* cubic LuMg(100)/monoclinic HfZrO$_{4}$(001) [ferroelectric hafnia (100)] junction: r2SCAN+rVV10 shortest nearest-neighbor distance across the interface 2.15 Å, interface dipole potential step ΔV -0.68 eV